Computed values

Q: What does ωB97M(2) with measured sublimation enthalpies and rev-vdW-DF2's formation energy of the solid give for the reaction 2 Co(iPr-amd)2(g) + 11 Al(CH3)3(g) + 19/2 H2(g) → Co2Al9(s) + 2 AlH2(iPr-amd)(g) + 6 CH3CHCH2(g) + 4 HCN(g) + 27 CH4(g) (iPr-amd: N,N'-diisopropylacetamidinate) (remark: the same calculation in ωB97M-V missed its lab check)?
A: The reaction enthalpy at 298 K is -11.73 eV.